Within RPBE-D3//r2SCAN+rVV10, HNEtMe adsorbed on α-cristobalite SiO2(101) with 2.4 OSiMe3 and 2.4 OH per nm² (adsorbed without dissociation, 0.61/nm²) (remark: not checked against measurements; distant slab atoms move, so it may depend on the cell's size; one of several forms of this termination) is found to have an adsorption energy (negative if bound) of -0.71 eV.
Al(Me-amd)Cl2(ads) → AlCl2(ads) + Me-amd(ads) on CoAl(110) (Al/Co-terminated) (Me-amd: N,N'-dimethylacetamidinate) was studied in RPBE//rev-vdW-DF2 (remark: the top lies below the separated reactants or products), where its Ea from the adsorbed reactant equals -0.02 eV and its transition-state energy referenced to the vapor-phase reactant equals 0.00 eV.
Within r2SCAN-D4//ωB97X-D3(BJ), the reaction WF4(OH)(g) + e⁻ → WF3(OH)⁺(g) + F(g) + 2e⁻ (remark: not checked against measurements) is found to have a thermodynamic threshold energy at 0 K of 13.09 eV.
A Zn atom (bonded to 5 O at 1.94 to 2.45 Å) in amorphous Ga-Zn-O with Ga:Zn = 1:2 (defect-free quenched configuration #1) was studied in r2SCAN with semicore states (remark: such values missed their lab check; a learned potential made the glass), where its ⁶⁷Zn quadrupolar coupling constant C_Q equals -13.4 MHz.
Within transition-state theory on rev-vdW-DF2//r2SCAN+rVV10, CF3C2H4SH adsorbed on clean TiN(100) surface (1.16 nm² surface unit cell) (remark: not checked against measurements) is found to have a molecular desorption activation energy from the local Arrhenius slope at 250 °C of 0.72 eV, a decadic logarithm of the molecular desorption rate constant in s⁻¹ at 150 °C of 9.1, a decadic logarithm of the molecular desorption rate constant in s⁻¹ at 250 °C of 10.8, a decadic logarithm of the molecular desorption rate constant in s⁻¹ at 350 °C of 11.9 and a decadic logarithm of the molecular desorption rate constant in s⁻¹ at 450 °C of 12.7.
Within LAK on r2SCAN geometries, a Ga atom (bonded to 4 O; 2.74 Å from the defect) at interstitial H (charge -1; as a hydroxyl; nearest metals Ga at 2.6 Å, Ga at 2.7 Å, Zn at 2.8 Å, In at 2.9 Å and In at 3.0 Å) in amorphous InGaZnO4 of low density (5.53 g/cm³) (remark: such values missed their lab check; a learned potential made the glass; metals trap two of the electrons, and in HSE06 such forms are almost never as stable as charge +1; includes a lasting rearrangement of the glass) is found to have a quadrupole interaction constant C_Q of the ⁷¹Ga nucleus of 14.8 MHz.
Within r2SCAN, an O atom (neighbours Ga at 1.84 Å (which has 4 O), Ga at 1.86 Å (4 O), Ga at 1.94 Å (5 O)) in a-InGaZnO (In:Ga:Zn = 4:2:3) (defect-free quenched configuration #4) (remark: not checked against measurements; a learned potential made the glass) is found to have an initial-state ΔBE(O 1s) vs. the O mean in the defect-free film of 0.34 eV.
CHF3 adsorbed on hydroxylated α-Al2O3(0001) with 15.3 × 10¹⁴ bridging OH per cm² (adsorbed without dissociation, 0.73/nm²) was studied in ωB97M-V//r2SCAN+rVV10 (remark: not checked against measurements), where its adsorption energy (negative if bound) equals -0.42 eV.
a free pair of neutral hydrogen and xenon atoms (lowest electronic state found, relative to the separated-atom limit) was studied in scalar-relativistic PBE0 (remark: not checked against measurements), where its pair potential V(r) at r = 0.6 Å equals 85.99 eV, its pair potential V(r) at r = 0.7 Å equals 54.80 eV, its pair potential V(r) at r = 0.8 Å equals 35.38 eV, its pair potential V(r) at r = 0.9 Å equals 23.12 eV, its pair potential V(r) at r = 1 Å equals 15.43 eV and its pair potential V(r) at r = 1.1 Å equals 10.55 eV.
the reaction Co(iPr-amd)2(g) + 2/3 Si3H8(g) → CoSi2(s) + 2 CH3CCH(g) + 4 CH3CN(g) + C2H4(g) + 23/3 H2(g) (iPr-amd: N,N'-diisopropylacetamidinate) was studied in r2SCAN+rVV10//rev-vdW-DF2 (remark: this method missed its lab check, putting depositions too far uphill), where its reaction energy (electronic) equals 10.24 eV, its ΔrG at 200 °C, pi = 1 bar for every gas equals -0.46 eV, its ΔrG at 300 °C, pi = 1 bar for every gas equals -2.32 eV and its ΔrG at 400 °C, pi = 1 bar for every gas equals -4.18 eV.
Within HSE06, a C vacancy with 4 N in place of 4 Si beside it near the interface of SiO2 on the polar faces of 4H-SiC (3.8 Å into the 4H-SiC from interface 1, the Si face, (0001), of 4H-SiC against SiO2) (remark: one site in one model) is found to have a total spin moment in charge state -1 of 1 Bohr magnetons and a peak single-atom spin from Hirshfeld population analysis, on C, in the -1 charge state of 0.52 Bohr magnetons.
Within r2SCAN+rVV10//rev-vdW-DF2, the elementary step CNH2* + * → NH2* + C* on Ir(111) (remark: not checked against measurements) is found to have a reaction energy with each species adsorbed separately of 0.25 eV.
gaseous PH2Et (name: ethylphosphine) was studied in binary-encounter-Bethe (BEB) theory on Hartree-Fock orbitals with an ωB97M-V threshold (remark: not checked against measurements), where its electron-impact total ionization cross section (TICS) at 10 eV equals 0.107 Å², its electron-impact total ionization cross section (TICS) at 12 eV equals 0.524 Å², its electron-impact total ionization cross section (TICS) at 15 eV equals 1.50 Å², its electron-impact total ionization cross section (TICS) at 20 eV equals 3.79 Å², its electron-impact total ionization cross section (TICS) at 30 eV equals 7.02 Å² and its electron-impact total ionization cross section (TICS) at 50 eV equals 9.48 Å².
the gas-phase reaction GeH(NMe2)3 → Ge(NMe2)3 + H was studied in a collision-limit estimate on r2SCAN-D4//PBE0-D3(BJ) (remark: not checked against measurements), where its upper-bound log10 k(p→∞) at 200 °C, with k in s⁻¹ equals -17.3, its upper-bound log10 k(p→∞) at 300 °C, with k in s⁻¹ equals -11.3 and its upper-bound log10 k(p→∞) at 400 °C, with k in s⁻¹ equals -7.1.
Within r2SCAN, a Ga dangling bond (backed by three N) with added H near the interface of SiO2 on GaN(1-100) (depth in GaN = 0.6 Å, relative to interface 1) (remark: one site in one model; a metastable level in HSE06; a lower structure may be missing; the passivant doesn't stay bonded at the defect; the defect moves or rebonds away from this site; the same calculation in HSE06 missed its lab check) is found to have a thermodynamic charge transition level ε(+2/+1) referenced to the GaN valence band maximum of 1.70 eV and a thermodynamic charge transition level ε(+1/0) referenced to the GaN valence band maximum of 0.67 eV.
An ordered monolayer of the alkene C12H7F17 (Si-H* + R-CH=CH2 → Si-CH2CH2R*, R = 1H,1H,2H,2H-perfluorodecyl) on (2×1)-reconstructed Si(100) surface with each dimer atom capped by a single H (2.26 molecules per square nanometre, with 2 in the computational cell) was studied in BEEF-vdW on rev-vdW-DF2 geometries (remark: this kind of calculation missed its lab check; such changes were mostly too negative), where its work function shift relative to the uncoated surface, from the vacuum potential step in the absence of band bending equals -0.08 eV.
The reaction Mg(C5H5)2(g) + H* → MgC5H5* + C5H6(g) (exchange with a surface group; the molecule's C atom bonds to the surface group's H atom, and the rest of the molecule stays on the surface) at a surface Al atom on AlN(0001):H (H on 3 of every 4 surface atoms, 1.00 nm² slab cell) was studied in RPBE//r2SCAN+rVV10 (remark: not checked against measurements), where its activation barrier from an intermediate equals 1.93 eV and its ETS relative to separated reactants equals 1.58 eV.
Within rev-vdW-DF2, Ni_5/ML-MoS2 (ML = monolayer) (no reaction with the surface) (remark: the same calculation in r2SCAN+rVV10 missed its lab check) is found to have an energy of the heaped or upright form less the flat-lying form of 0.56 eV.
N_O in amorphous In-Ga-Zn-O (In:Ga:Zn = 2:1:3) (former O site (4 × In, originally 2.19, 2.22, 2.23, 2.25 Å), EF at CB edge, vs. 1/2 N2 and 1/2 O2) was studied in r2SCAN (remark: a learned potential made the glass; not checked against measurements, and a related check on crystals missed; one site in one model), where its formation energy of the defect in the +1 charge state equals 5.44 eV and its formation energy of the defect in the -1 charge state equals 4.32 eV.
Within B3LYP-D4/C-PCM, the second intermediate in the aqueous cleavage of the Si-F bond of SiH3-F by water (3 further explicit waters, in pure water, associative path; at this point: adduct) is found to have an internuclear distance of the scissile Si–F bond to the leaving group of 1.769 Å, a d(Si–O) of the new bond of 1.870 Å and an angle between the newly formed bond and the leaving-group bond of 177 °.
the gas-phase reaction HfCpCl3 + cyclo[NHSiH2NHSiH2] → Hf(cyclo[NSiH2NHSiH2])CpCl2 + HCl (second reactant: a molecular model of a silazane ring of two Si; surface modeled: silicon nitride) was studied in ωB97M-V//ωB97X-D3(BJ) (remark: not checked against measurements; the saddle lies below the separated products; a structure keeps a stray imaginary mode; a lower saddle may exist), where its 298 K activation enthalpy for the singlet channel measured from the separated-reactant asymptote equals 50.1 kJ/mol.
an aluminum film strained to the in-plane lattice constant of bare cubic TaN(100) was studied in RPBE (remark: the same calculation in r2SCAN+rVV10 missed its lab check on wetting; a layer relaxed to another structure in this method; includes a change of the substrate itself; a form with a torn or sheared substrate is lower; a soft, vacancy-free slab, unlike the real crystal; the slab's layers can slide, which moves energies by 0.2 eV), where its energy per atom to add ML 3, referenced to strain-free bulk metal equals 0.05 eV.
dissociation of adsorbed cyclo[CH2CH2CH2CH2CH2] into cyclo[CH2CH2CH2CH2CH]* and H* on Ru(10-11) was studied in harmonic transition-state theory on RPBE//rev-vdW-DF2 (remark: the reactant is unbound in this method, so this means little), where its 200 °C forward rate constant, log10(k/s⁻¹) equals 5.7, its 300 °C forward rate constant, log10(k/s⁻¹) equals 6.8 and its 400 °C forward rate constant, log10(k/s⁻¹) equals 7.6.
Rh(CH2CHCH2)2(CH2CHCH)* dissociation into Rh(CH2CHCH2)2* and CH2CHCH* on Rh(211) was studied in optB88-vdW//rev-vdW-DF2 (remark: the same calculation in rev-vdW-DF2 missed its lab check; the saddle is mainly another motion than the bond's breaking), where its Ea from the adsorbed reactant equals 0.15 eV.